Simulation summary

PET-OMat-S (machine-learned potential) gives beta-ThAs2 an elastic constant C44 of 24.34 GPa, a Poisson's ratio (Hill) of 0.319, a longitudinal acoustic velocity (polycrystalline average) of 4.000 km s⁻¹, a polycrystalline transverse sound velocity of 2.062 km s⁻¹ and a Debye temperature derived from elastic moduli of 237.4 K. SevenNet-0 (machine-learned potential) gives SnSi3O8 (C2/m) a mean atomic volume of 9.1 Å³/atom.